Calculations on Zn_i in diamond cubic Si (charge +1, spin 1/2, about Td symmetry, nucleus: Si with 4 Si at 2.36 to 2.42 Å and 1 Zn at 2.47 Å, 2.47 Å from the atom with the most spin, mean of 4 alike) with HSE06 hybrid DFT (remark: probably depends on the cell's size; the isotropic part lacks core polarization) yield an isotropic ²⁹Si hyperfine coupling a of -52.4 MHz and an axial ²⁹Si hyperfine coupling b (A∥ = a + 2b) of 1.03 MHz.